DFT results

- Sc2InN3 (space group P-3m1): r2SCAN+D3(BJ) hole conductivity effective mass (directional harmonic mean) 0.423 m_0